First-principles data

According to hybrid DFT (HSE06), orthorhombic PbBF5 (space group Pmn2_1, No. 31) has a lowest photon energy hν with α ≥ 10 μm⁻¹ of 7.160 eV, a reflectance R at λ = 589 nm of 5.335 %, a n at 589 nm of 1.601, an absorption index k at 589 nm of 0.000, a n at 193 nm of 1.911 and an absorption index k at 193 nm of 0.000.
According to MACE-MPA-0 (machine-learned potential), rhombohedral Ta7Pd6 (space group R-3m, No. 166) has a formation energy per atom of -0.20 eV per atom.
According to PET-OMat-S (machine-learned potential), tetragonal BaAuP (space group I-4m2, No. 119) (lattice fixed to that of SrAuP) has a polycrystalline shear modulus in the Voigt-Reuss-Hill approximation of 36.68 GPa, a Young's modulus E in the Hill approximation of 96.51 GPa, an elastic stiffness c11 of 127.0 GPa, an elastic stiffness c12 of 75.41 GPa, an elastic stiffness c13 of 55.11 GPa and an elastic stiffness c33 of 160.7 GPa.
According to DFT (r2SCAN), hexagonal Ti3GaN2 (space group P6_3/mmc, No. 194) (under an applied pressure of 10 GPa) has a theoretical bandgap of 0.00 eV.
According to r2SCANh, tetragonal LiLuO2 (space group I4_1/amd, No. 141) (+1.5% equibiaxial strain in (110), other strain components zero) has a theoretical Eg (direct) of 5.375 eV.
At the optPBE-vdW level, tetragonal MoRhNiAg (space group P4mm, No. 99) shows a DOS near EF (about ±0.2 eV) of 1.256 states/eV per atom and an avg. Fermi velocity vF of 2.672 10⁵ m/s.
According to WC, Cr3NiAl4 (space group P4/mmm) has a magnetic moment of 0.95 μ_B/atom.
According to hybrid DFT (HSE06), orthorhombic Pt3Fe3Cu2 (space group Cmmm, No. 65) has a theoretical bandgap of 0.00 eV.
At the hybrid DFT (HSE06) level, rhombohedral Hf3Cr2C2N3 (space group R3m, No. 160) shows a theoretical bandgap of 0.00 eV.
At the SevenNet-l3i5 (machine-learned potential) level, orthorhombic ReCr5 (space group Cmmm, No. 65) shows a formation energy per atom of -0.01 eV per atom.
According to DFT (r2SCAN), tetragonal Ta4Nb3W (space group P4/mmm, No. 123) (-0.8% uniaxial strain parallel to [100]) has a cell volume per atom of 17.7 Å³ per atom.
According to DFT (r2SCAN), cubic Ni7Ag (space group Fm-3m, No. 225) (lattice fixed to that of Cu7Ag) has a DOS near EF (about ±0.2 eV) of 1.250 states/eV per atom, an electron spin polarization in an energy window around EF of -79.14 % and a highest spin moment of any atom of 0.853 Bohr magnetons.
According to r2SCAN+D3(BJ), Sr5BiPO2 (space group Cm) has a theoretical Eg (direct) of 1.548 eV.
At the DFT (r2SCAN) level, rhombohedral Nb2VN3 (space group R32, No. 155) (+2.4% strain along the [1-100] axis, no transverse cell relaxation) shows a mean nearest-neighbour (NN) spacing of 2.174 Å, a minimum first-shell coordination distance d_min of V of 2.175 Å and a maximum distance from V to its first-shell neighbors of 2.204 Å.
According to mBEEF, tetragonal YBa2Au3O6 (space group P4/mmm, No. 123) has a DOS near EF (about ±0.4 eV) of 0.082 states/eV per atom.
According to r2SCAN+rVV10, Sn2MnSe3S3 (space group Cm) (+1% biaxial strain in the (001) plane) has a lattice constant a of 13.75 Å, a unit-cell parameter b of 3.702 Å, a length of lattice vector c of 8.714 Å, a mass per unit volume of 4.875 g/cm³, a mean nearest-neighbour (NN) spacing of 2.524 Å and a minimum first-shell coordination distance d_min of Se of 2.518 Å.